aqueous oxidation of the Si-Si bond of Si(BH3⁻)(SiH3)(OH)-SiH3 (a cluster model of silicon with boron) by H2O2, alternative path (not the lowest found) via multi-step oxidation, 3 extra explicit waters, 1 M etchant by PBE0-D3(BJ)/SMD//B3LYP-D4 (remark: this method missed its lab check) -> Gibbs free energy of activation ΔG‡ at 25 °C for the greatest climb from the reactants or any previously reached minimum 130.5 kJ/mol
aqueous cleavage of the Si-Si bond of SiH(OSiH3)2-SiH3 (a cluster model of silicon's native oxide) by HF with H3O⁺, reactants plus 3 explicit H2O, preformed etchant complex conc. 1 M, associative mechanism by LC-ωPBE-D3(BJ)/SMD//B3LYP-D4 (remark: this method missed its lab check) -> Gibbs free energy of activation ΔG‡ at 25 °C for the greatest climb from the reactants or any previously reached minimum 134.1 kJ/mol, decadic logarithm of the Eyring–Polanyi rate per bond in s⁻¹ at 25 °C with the pre-formed etchant complex at 1 mol dm⁻³ -10.7
Ti–O bond cleavage by F⁻ in the titanium silicate cluster model Ti(OSiH3)2(OH)-OSiH3 in aqueous solution, 3 additional explicit water molecules, 1 M etchant, pathway in which the metal first binds the incoming group by PBE0-D3(BJ)/SMD//B3LYP-D4 (remark: this method missed its lab check; the metal has fewer neighbors than in many solids, so may react far more easily than its film; the metal may hold too few waters; ωB97M-V's barriers on metals are below measured ones; forms with a further bridge, which can be much lower, were left out) -> Gibbs free energy of activation ΔG‡ at 25 °C for the greatest climb from the reactants or any previously reached minimum 32.1 kJ/mol, base-10 logarithm of the per-bond Eyring rate in s⁻¹ at 25 °C and an etchant concentration of 1 mol L⁻¹ 7.2
Y–O bond cleavage in Y(OH)2(H2O)-OY(OH)2(H2O) (a cluster model of Y2O3) by H2O2 in aqueous solution with the reagent's O–O bond left intact, 3 additional explicit water molecules, 1 M etchant, pathway in which the metal first binds the incoming group by LC-ωPBE-D3(BJ)/SMD//B3LYP-D4 (remark: this method missed its lab check; the metal has fewer neighbors than in many solids, so may react far more easily than its film; the metal may hold too few waters; ωB97M-V's barriers on metals are below measured ones; forms with a further bridge, which can be much lower, were left out) -> largest free energy barrier at 25 °C measured from the reactants or any preceding on- or off-pathway minimum 44.5 kJ/mol, base-10 logarithm of the per-bond Eyring rate in s⁻¹ at 25 °C and an etchant concentration of 1 mol L⁻¹ 5.0
breaking of the Zr-O bond in a cluster model of ZrO2, Zr(OH)2F-OZr(OH)3, on reaction with H3PO4 in the aqueous phase, 3 additional explicit water molecules, 1 M etchant, pathway in which the metal first binds the incoming group by ωB97M-V/C-PCM//B3LYP-D4 (remark: this method missed its lab check; the metal has fewer neighbors than in many solids, so may react far more easily than its film; the metal may hold too few waters; ωB97M-V's barriers on metals are below measured ones; forms with a further bridge, which can be much lower, were left out) -> largest free energy barrier at 25 °C measured from the reactants or any preceding on- or off-pathway minimum 65.7 kJ/mol, base-10 logarithm of the per-bond Eyring rate in s⁻¹ at 25 °C and an etchant concentration of 1 mol L⁻¹ 1.3
Si-O bond cleavage in Si(OH)3-OH by H3PO4 in aqueous solution, 1 explicit waters added, 1 mol/L etchant, associative (A) path, not the lowest-lying path found by ωB97M-V/SMD//B3LYP-D4 (remark: this method missed its lab check) -> Gibbs free energy of activation ΔG‡ at 25 °C for the greatest climb from the reactants or any previously reached minimum 59.7 kJ/mol
Si–N bond cleavage by aqueous OH⁻ in the silicon nitride cluster model Si(NH2)3-NH2, 1 extra explicit H2O, etchant concentration 1 mol/L, stepwise via adduct by r²SCAN-D4/SMD//B3LYP-D4 (remark: this method missed its lab check; with so few waters the barrier may be far off; ωB97M-V's Si-N barriers are far below those from measured etch rates) -> Gibbs free energy of activation ΔG‡ at 25 °C for the greatest climb from the reactants or any previously reached minimum 61.0 kJ/mol, base-10 logarithm of the per-bond Eyring rate in s⁻¹ at 25 °C and an etchant concentration of 1 mol L⁻¹ 2.1
aqueous cleavage of the Ge-Ge bond of GeH-Ge at a corner of a ten-atom cage cut from germanium and capped with H, as on a (111) face (a cluster model of germanium) by water, direct pathway with no adduct intermediate, in pure water, 3 extra water molecules treated explicitly by ωB97M-V/SMD//B3LYP-D4 (remark: this method missed its lab check; rough, as its top isn't a saddle; ωB97M-V's barriers for Ge and SiGe are far above those from measured etch rates) -> Gibbs free energy of activation ΔG‡ at 25 °C for the greatest climb from the reactants or any previously reached minimum 162.0 kJ/mol, log10 of the pseudo-first-order Eyring rate constant per bond in s⁻¹ at 25 °C in pure water -15.6
aqueous cleavage of the Si-Si bond of Si(NH2)3-SiH3 (a cluster model of silicon-rich nitride) by water, associative mechanism, in pure water, 3 extra water molecules treated explicitly by ωB97M-V/C-PCM//B3LYP-D4 (remark: this method missed its lab check) -> Gibbs free energy of activation ΔG‡ at 25 °C for the greatest climb from the reactants or any previously reached minimum 79.7 kJ/mol, log10 of the pseudo-first-order Eyring rate constant per bond in s⁻¹ at 25 °C in pure water -1.2
breaking of the W-O bond in a cluster model of WO3, WO2(OH)-OWO2OH, on reaction with HF in the aqueous phase, 6 additional explicit water molecules, 1 M etchant, pathway in which the metal first binds the incoming group by PBE0-D3(BJ)/SMD//B3LYP-D4 (remark: this method missed its lab check; the metal has fewer neighbors than in many solids, so may react far more easily than its film; the metal may hold too few waters; ωB97M-V's barriers on metals are below measured ones; forms with a further bridge, which can be much lower, were left out) -> Gibbs free energy of activation ΔG‡ at 25 °C for the greatest climb from the reactants or any previously reached minimum 52.2 kJ/mol, base-10 logarithm of the per-bond Eyring rate in s⁻¹ at 25 °C and an etchant concentration of 1 mol L⁻¹ 3.6
the aqueous oxidation of the In-As bond of InCl2(H2O)-AsH2 (a cluster model of InAs) by Br2, 3 further explicit waters, etchant at 1 mol/L, an alternative to the lowest path found, multistep oxidation by r²SCAN-D4/SMD//B3LYP-D4 (remark: this method missed its lab check; rough, as a constrained structure stands in for a saddle; the metal has fewer neighbors than in many solids, so may react far more easily than its film; the metal may hold too few waters; ωB97M-V's barriers on metals are below measured ones) -> Gibbs free energy of activation ΔG‡ at 25 °C for the greatest climb from the reactants or any previously reached minimum 14.1 kJ/mol
wet-chemical cleavage of Si(OSiH3)(SiH3)2-H at the Si-H bond by HF2⁻ together with NH4⁺ in aqueous medium, as a model of native oxide on Si, reactants plus 3 explicit H2O, preformed etchant complex conc. 1 M, associative mechanism by LC-ωPBE-D3(BJ)/SMD//B3LYP-D4 (remark: this method missed its lab check) -> Gibbs free energy of activation ΔG‡ at 25 °C for the greatest climb from the reactants or any previously reached minimum 67.8 kJ/mol, decadic logarithm of the Eyring–Polanyi rate per bond in s⁻¹ at 25 °C with the pre-formed etchant complex at 1 mol dm⁻³ 0.9
aqueous Sn–N bond scission via acid hydrolysis with H3O⁺ in a Sn(OH)3-NHSn(OH)3 cluster representing the oxidized surface of tin nitride, microsolvated by 3 additional H2O, c(etchant) = 1 mol/L, bond hydrolysis by r²SCAN-D4/SMD//B3LYP-D4 (remark: this method missed its lab check; rough, as its top isn't a saddle; the metal has fewer neighbors than in many solids, so may react far more easily than its film; the metal may hold too few waters; ωB97M-V's barriers on metals are below measured ones; forms with a further bridge, which can be much lower, were left out) -> Gibbs free energy of activation ΔG‡ at 25 °C for the greatest climb from the reactants or any previously reached minimum 67.1 kJ/mol, base-10 logarithm of the per-bond Eyring rate in s⁻¹ at 25 °C and an etchant concentration of 1 mol L⁻¹ 1.0
the aqueous cleavage of the Si-O bond of Si(OSiH3)(OH)2-OH (a cluster model of SiO2) by HF with HCl, 3 further explicit waters, etchant at 1 mol/L, its parts already together, a second alternative to the lowest path found, associative path by ωB97M-V/SMD//B3LYP-D4 (remark: this method missed its lab check) -> Gibbs free energy of activation ΔG‡ at 25 °C for the greatest climb from the reactants or any previously reached minimum 58.3 kJ/mol
breaking of the Si–O bond in the SiO2 model compound Si(OH)F2-OSi(OH)3 by HF combined with H3PO4 under aqueous conditions, reactants plus 3 explicit H2O, preformed etchant complex conc. 1 M, associative mechanism by ωB97M-V/SMD//B3LYP-D4 (remark: this method missed its lab check) -> Gibbs free energy of activation ΔG‡ at 25 °C for the greatest climb from the reactants or any previously reached minimum 37.4 kJ/mol, decadic logarithm of the Eyring–Polanyi rate per bond in s⁻¹ at 25 °C with the pre-formed etchant complex at 1 mol dm⁻³ 6.2
Si(GeH3)2(OH)–GeH3 + H2O (aqueous Si–Ge cleavage assisted by NH3, SiGe cluster model), 3 additional explicit water molecules, 1 M etchant, associative pathway, not the lowest path found by r²SCAN-D4/SMD//B3LYP-D4 (remark: this method missed its lab check; ωB97M-V's barriers for Ge and SiGe are far above those from measured etch rates) -> Gibbs free energy of activation ΔG‡ at 25 °C for the greatest climb from the reactants or any previously reached minimum 50.5 kJ/mol